Within PET-OMAD-S (machine-learned potential), the Mg-Ir-Rh-Ga compound Mg3Ir2RhGa3 in No. 189 is found to have an elastic stiffness constant C44 of 57.62 GPa, a Poisson's ratio from the Hill-averaged bulk and shear moduli of 0.336, a longitudinal wave velocity of the polycrystalline aggregate of 4.512 km s⁻¹, an isotropic aggregate VS of 2.241 km s⁻¹ and an elastic-constant Debye temperature TD of 301.3 K.

calcium yttrium nickel arsenide (CaYNi2As2) in No. 164 was studied in PET-OMat-S (machine-learned potential), where its elastic stiffness constant C44 equals 38.21 GPa, its Poisson's ratio from the Hill-averaged bulk and shear moduli equals 0.291, its longitudinal wave velocity of the polycrystalline aggregate equals 4.939 km s⁻¹, its isotropic aggregate VS equals 2.683 km s⁻¹ and its elastic-constant Debye temperature TD equals 334.0 K.

sodium arsenide (Na3As) in No. 194 was studied in PET-OMAD-S (machine-learned potential), where its elastic stiffness constant C44 equals 10.24 GPa, its Poisson's ratio from the Hill-averaged bulk and shear moduli equals 0.244, its longitudinal wave velocity of the polycrystalline aggregate equals 4.136 km s⁻¹, its isotropic aggregate VS equals 2.407 km s⁻¹ and its elastic-constant Debye temperature TD equals 272.4 K.

Within SevenNet-0 (machine-learned potential), Cd3ZnSeTe3 in No. 160 is found to have an elastic stiffness constant C44 of 9.70 GPa, a Poisson's ratio from the Hill-averaged bulk and shear moduli of 0.372, a longitudinal wave velocity of the polycrystalline aggregate of 2.982 km s⁻¹, an isotropic aggregate VS of 1.346 km s⁻¹ and an elastic-constant Debye temperature TD of 141.0 K.

Within HSE06, the Mg-Ir-Cu-Al compound MgIrCuAl in No. 216 is found to have an elastic stiffness constant C44 of 93.36 GPa and a Poisson's ratio from the Hill-averaged bulk and shear moduli of 0.338.

Within GGA-PBEsol, In2AlPSb2 in No. 156 is found to have an elastic stiffness constant C44 of 21.94 GPa, a Poisson's ratio from the Hill-averaged bulk and shear moduli of 0.292, an empirically predicted hardness HV of 3.788 GPa, a longitudinal wave velocity of the polycrystalline aggregate of 4.143 km s⁻¹, an isotropic aggregate VS of 2.245 km s⁻¹ and an elastic-constant Debye temperature TD of 241.3 K.

potassium sodium zinc telluride (KNaZnTe2) in No. 119 was studied in PET-OMat-S (machine-learned potential), where its elastic stiffness constant C44 equals 1.57 GPa, its Poisson's ratio from the Hill-averaged bulk and shear moduli equals 0.368, its longitudinal wave velocity of the polycrystalline aggregate equals 2.539 km s⁻¹, its isotropic aggregate VS equals 1.159 km s⁻¹ and its elastic-constant Debye temperature TD equals 121.8 K.

tantalum vanadium carbide (Ta2V4C3) in No. 156 was studied in GGA-PBEsol, where its elastic stiffness constant C44 equals 83.45 GPa, its Poisson's ratio from the Hill-averaged bulk and shear moduli equals 0.288, its longitudinal wave velocity of the polycrystalline aggregate equals 6.504 km s⁻¹, its isotropic aggregate VS equals 3.549 km s⁻¹ and its elastic-constant Debye temperature TD equals 519.5 K.

Within GGA-PBEsol, barium manganese zinc fluoride (BaMnZnF6) in No. 149 is found to have an elastic stiffness constant C44 of 28.74 GPa, a max. atomic spin moment ms of 4.341 Bohr magnetons, a Poisson's ratio from the Hill-averaged bulk and shear moduli of 0.358, a longitudinal wave velocity of the polycrystalline aggregate of 4.520 km s⁻¹, an isotropic aggregate VS of 2.122 km s⁻¹ and an elastic-constant Debye temperature TD of 283.2 K.

ordered Mg0.75Zn0.25Se in No. 166 was studied in PET-OMat-S (machine-learned potential), where its elastic stiffness constant C44 equals 27.88 GPa, its Poisson's ratio from the Hill-averaged bulk and shear moduli equals 0.284, its longitudinal wave velocity of the polycrystalline aggregate equals 4.672 km s⁻¹, its isotropic aggregate VS equals 2.564 km s⁻¹ and its elastic-constant Debye temperature TD equals 310.7 K.

Within PET-OMAD-S (machine-learned potential), sodium barium phosphide (NaBaP) in No. 189 is found to have an elastic stiffness constant C44 of 25.14 GPa, a Poisson's ratio from the Hill-averaged bulk and shear moduli of 0.274, a longitudinal wave velocity of the polycrystalline aggregate of 3.949 km s⁻¹, an isotropic aggregate VS of 2.205 km s⁻¹ and an elastic-constant Debye temperature TD of 241.6 K.

TaZr2CN2 in No. 107 was studied in PET-OMAD-S (machine-learned potential), where its elastic stiffness constant C44 equals 109.9 GPa, its Poisson's ratio from the Hill-averaged bulk and shear moduli equals 0.268, its longitudinal wave velocity of the polycrystalline aggregate equals 6.764 km s⁻¹, its isotropic aggregate VS equals 3.811 km s⁻¹ and its elastic-constant Debye temperature TD equals 558.1 K.

HfPt2S2Se4 in No. 156 was studied in rVV10, where its elastic stiffness constant C44 equals 16.08 GPa and its Poisson's ratio from the Hill-averaged bulk and shear moduli equals 0.250.

barium palladium phosphide (BaPdP) in No. 194 was studied in r²SCAN, where its elastic stiffness constant C44 equals 29.66 GPa, its Poisson's ratio from the Hill-averaged bulk and shear moduli equals 0.319, its longitudinal wave velocity of the polycrystalline aggregate equals 4.256 km s⁻¹, its isotropic aggregate VS equals 2.195 km s⁻¹ and its elastic-constant Debye temperature TD equals 252.3 K.

Within MACE-MPA-0 (machine-learned potential), Y3RhAl3Sn2 in P-62m is found to have an elastic stiffness constant C44 of 66.89 GPa, a Poisson's ratio from the Hill-averaged bulk and shear moduli of 0.242, a longitudinal wave velocity of the polycrystalline aggregate of 5.030 km s⁻¹, an isotropic aggregate VS of 2.935 km s⁻¹ and an elastic-constant Debye temperature TD of 345.7 K.

Within PET-OMAD-S (machine-learned potential), tantalum molybdenum nitride (TaMoN2) in No. 150 is found to have an elastic stiffness constant C44 of 156.3 GPa, a Poisson's ratio from the Hill-averaged bulk and shear moduli of 0.329, a longitudinal wave velocity of the polycrystalline aggregate of 6.368 km s⁻¹, an isotropic aggregate VS of 3.215 km s⁻¹ and an elastic-constant Debye temperature TD of 483.7 K.

Within PET-OMat-S (machine-learned potential), nickel silicide (Ni2Si3) in No. 194 is found to have an elastic stiffness constant C44 of 80.29 GPa, a Poisson's ratio from the Hill-averaged bulk and shear moduli of 0.332, a longitudinal wave velocity of the polycrystalline aggregate of 6.699 km s⁻¹, an isotropic aggregate VS of 3.363 km s⁻¹ and an elastic-constant Debye temperature TD of 476.3 K.

the Pt-Cu-Al compound Pt2CuAl in No. 123 was studied in PET-OMAD-S (machine-learned potential), where its elastic stiffness constant C44 equals 96.05 GPa, its Poisson's ratio from the Hill-averaged bulk and shear moduli equals 0.313, its longitudinal wave velocity of the polycrystalline aggregate equals 4.610 km s⁻¹, its isotropic aggregate VS equals 2.405 km s⁻¹ and its elastic-constant Debye temperature TD equals 335.6 K.

zirconium lithium silicide (ZrLiSi) in No. 187 was studied in PET-OMAD-S (machine-learned potential), where its elastic stiffness constant C44 equals 78.53 GPa, its Poisson's ratio from the Hill-averaged bulk and shear moduli equals 0.199, its longitudinal wave velocity of the polycrystalline aggregate equals 6.542 km s⁻¹, its isotropic aggregate VS equals 4.011 km s⁻¹ and its elastic-constant Debye temperature TD equals 526.3 K.

Within GGA-PBEsol, the Au-Pd compound Au3Pd2 in No. 139 is found to have an elastic stiffness constant C44 of 66.92 GPa, a Poisson's ratio from the Hill-averaged bulk and shear moduli of 0.390, a longitudinal wave velocity of the polycrystalline aggregate of 3.844 km s⁻¹, an isotropic aggregate VS of 1.633 km s⁻¹ and an elastic-constant Debye temperature TD of 218.4 K.

the Sr-Ru-Ga compound SrRu3Ga2 in No. 191 was studied in r²SCAN (remark: doubtful), where its elastic stiffness constant C44 equals 66.91 GPa, its Poisson's ratio from the Hill-averaged bulk and shear moduli equals 0.293, its longitudinal wave velocity of the polycrystalline aggregate equals 5.192 km s⁻¹, its isotropic aggregate VS equals 2.811 km s⁻¹ and its elastic-constant Debye temperature TD equals 357.7 K.

AgAlSiTe4 in No. 82 was studied in PET-MAD-S 1.6+D3(BJ) (machine-learned potential), where its elastic stiffness constant C44 equals 26.27 GPa, its Poisson's ratio from the Hill-averaged bulk and shear moduli equals 0.271, its longitudinal wave velocity of the polycrystalline aggregate equals 3.299 km s⁻¹, its isotropic aggregate VS equals 1.850 km s⁻¹ and its elastic-constant Debye temperature TD equals 197.2 K.

calcium magnesium tungsten oxide (CaMg2WO6) in No. 146 was studied in GGA-PBEsol, where its elastic stiffness constant C44 equals 59.32 GPa, its highest phonon frequency at q = 0 for the cell used in the calculation equals 781.3 cm⁻¹, its Poisson's ratio from the Hill-averaged bulk and shear moduli equals 0.288, its longitudinal wave velocity of the polycrystalline aggregate equals 6.337 km s⁻¹, its isotropic aggregate VS equals 3.457 km s⁻¹ and its elastic-constant Debye temperature TD equals 509.1 K.

Within PET-OMat-S (machine-learned potential), rubidium sodium selenide (RbNaSe) in No. 129 is found to have an elastic stiffness constant C44 of 9.71 GPa, a Poisson's ratio from the Hill-averaged bulk and shear moduli of 0.264, a longitudinal wave velocity of the polycrystalline aggregate of 3.153 km s⁻¹, an isotropic aggregate VS of 1.785 km s⁻¹ and an elastic-constant Debye temperature TD of 186.0 K.